{"formula": "aqueous [Cr(C₂H₄NO₂)(H₂O)₄]²⁺ ion", "case": "octahedral, quartet, ligand bound by 1 amine N and 1 carboxyl O; ligand, in any protonation state: glycinate", "xc": "ωB97M-V/SMD//B3LYP-D4 with no outer waters", "WBI of the Cr–O bond to the ligand's carboxyl group": 0.51, "Cr–N(amine) Wiberg bond index": 0.43, "smallest Wiberg bond order among the Cr–OH2 bonds": 0.30, "maximum Cr–OH₂ Wiberg bond index": 0.34}
{"formula": "aqueous [Cr(C₂H₃O₂)(H₂O)₅]²⁺ ion", "case": "octahedral, quartet, ligand bound by 1 carboxyl O; ligand, in any protonation state: acetate", "xc": "ωB97M-V/SMD//B3LYP-D4 with no outer waters", "WBI of the Cr–O bond to the ligand's carboxyl group": 0.50, "smallest Wiberg bond order among the Cr–OH2 bonds": 0.30, "maximum Cr–OH₂ Wiberg bond index": 0.40}